First-principles data

ZnAl2O4 (space group Cmcm, No. 63) was studied in r²SCAN, where its theoretical minimum direct band gap equals 4.553 eV. Within GGA-PBEsol, Li4AlGa3O8 (space group P1, No. 1) is found to have a theoretical minimum direct band gap of 3.648 eV. GeBr4 (space group I-42m, No. 121) was studied in HSE06+D3, where its theoretical band gap Eg equals 4.43 eV. Fe3Ni2 (space group P4/mmm, No. 123) was studied in DFT-LDA, where its density of states within about 0.2 eV of the Fermi energy equals 0.894 states/eV per atom, its spin polarisation near the Fermi level equals 15.75 %, its highest spin magnetic moment among all atomic sites equals 2.335 Bohr magnetons, its MAE (positive for easy axis) equals 0.069 meV atom⁻¹, its MAE per unit volume (positive for easy-axis anisotropy) equals 1.060 MJ/m³ and its orbital magnetic moment of the most magnetic element equals 0.056 Bohr magnetons. Experimentally, Fe0.6Ni0.4 (alloy, Fm-3m) has an ordered moment of 2.44 μB (polycrystal, for Fe, 298 K, disordered, neutron scattering). Experimentally, Ni0.4Fe0.6 (alloy, Fm-3m) has a magnetic anisotropy constant of 0.001 MJ/m³ (single crystal, 298 K, nominal composition).